{"formula": "Pb3AgAu", "sg": "No. 5", "case": "under uniaxial strain of -1.5% in the [001] direction", "xc": "PET-MAD-S 1.6 (machine-learned potential)", "volume per atom [Å³/atom]": 27}